Calculated properties

1. gaseous CoCp(CO)(N2)⁻, doublet, anion of: carbonyl(cyclopentadienyl)(dinitrogen)cobalt: ωB97X-D3(BJ) (remark: the ion is at best metastable) ZPE correction 2.642 eV
2. gaseous BrF4⁻, singlet, anion of: bromine tetrafluoride: ωB97X-D3(BJ) ZPE correction 0.190 eV, lowest normal-mode frequency (harmonic) 171 cm-1, maximum harmonic vibrational wavenumber 538 cm-1
3. gaseous nBuOH, name: 1-butanol: ωB97X-D3(BJ) ZPE correction 3.759 eV
4. gaseous SiCl2(SMe)⁻, singlet, anion of: dichloro(methanethiolato)silicon: ωB97X-D3(BJ) ZPE correction 1.155 eV, lowest normal-mode frequency (harmonic) 73 cm-1, maximum harmonic vibrational wavenumber 3161 cm-1
5. gaseous B(vinyl)2⁻, triplet, anion of: divinylboron: ωB97X-D3(BJ) ZPE correction 2.244 eV
6. gaseous MgCp2⁻, doublet, anion of: bis(cyclopentadienyl)magnesium: ωB97X-D3(BJ) (remark: the ion is at best metastable) ZPE correction 4.481 eV
7. gaseous SbF4⁺, singlet, cation of: antimony tetrafluoride: ωB97X-D3(BJ) ZPE correction 0.252 eV, lowest normal-mode frequency (harmonic) 160 cm-1, maximum harmonic vibrational wavenumber 794 cm-1
8. gaseous GaCl, name: gallium monochloride: ωB97X-D3(BJ) ZPE correction 0.023 eV, harmonic wave number ν̃_harm 375 cm-1
9. gaseous BMe(OH)2⁺, doublet, cation of: dihydroxy(methyl)borane: ωB97X-D3(BJ) ZPE correction 1.786 eV
10. gaseous AlCl2(NHtBu), name: (tert-butylamido)dichloroaluminium: ωB97X-D3(BJ) ZPE correction 3.891 eV
11. gaseous HfF(OH)2⁺, singlet, cation of: fluorodihydroxohafnium: ωB97X-D3(BJ) ZPE correction 0.767 eV, lowest normal-mode frequency (harmonic) 113 cm-1, maximum harmonic vibrational wavenumber 3918 cm-1
12. gaseous GeCl3(OiPr), name: trichloro(isopropoxy)germane: ωB97X-D3(BJ) ZPE correction 2.823 eV
13. gaseous BCl2(AsH3)⁺, singlet, cation of: (arsine)dichloroboron: ωB97X-D3(BJ) ZPE correction 0.880 eV, lowest normal-mode frequency (harmonic) 3 cm-1, maximum harmonic vibrational wavenumber 2416 cm-1
14. gaseous Pd(CO)3⁺, doublet, cation of: tricarbonylpalladium: ωB97X-D3(BJ) ZPE correction 0.606 eV, lowest normal-mode frequency (harmonic) 58 cm-1, maximum harmonic vibrational wavenumber 2332 cm-1
15. gaseous MoCl(NCMe)⁺, quintet, cation of: (acetonitrile)chloromolybdenum: ωB97X-D3(BJ) ZPE correction 1.314 eV, lowest normal-mode frequency (harmonic) 46 cm-1, maximum harmonic vibrational wavenumber 3172 cm-1
16. gaseous Al(NEtMe2)⁺, singlet, cation of: (ethyldimethylamine)aluminium: ωB97X-D3(BJ) ZPE correction 4.136 eV
17. gaseous GeF2Cl⁺, singlet, cation of: chlorodifluorogermyl radical: ωB97X-D3(BJ) ZPE correction 0.176 eV
18. gaseous SO2H2⁺, doublet, cation of: dihydridodioxosulfur: ωB97X-D3(BJ) (remark: the ion is at best metastable) ZPE correction 0.690 eV, lowest normal-mode frequency (harmonic) 403 cm-1, maximum harmonic vibrational wavenumber 2502 cm-1
19. gaseous S(O)H2⁻, doublet, in loosely held pieces, anion of: dihydridooxosulfur: ωB97X-D3(BJ) ZPE correction 0.464 eV
20. gaseous SnH3(OH), name: trihydrido(hydroxo)tin: ωB97X-D3(BJ) ZPE correction 0.914 eV, lowest normal-mode frequency (harmonic) 154 cm-1, maximum harmonic vibrational wavenumber 3911 cm-1
21. gaseous SnF2, name: tin difluoride: ωB97X-D3(BJ) ZPE correction 0.087 eV
22. gaseous MoOCl(OMe), name: chloro(methoxo)oxomolybdenum: ωB97X-D3(BJ) ZPE correction 1.252 eV, lowest normal-mode frequency (harmonic) 47 cm-1, maximum harmonic vibrational wavenumber 3134 cm-1
23. gaseous MnMe(CO)3, name: tricarbonyl(methyl)manganese: ωB97X-D3(BJ) (remark: a ground state's spin is unsure) ZPE correction 1.635 eV
24. gaseous GeH2(NMe2)2, name: bis(dimethylamino)germane: ωB97X-D3(BJ) ZPE correction 4.935 eV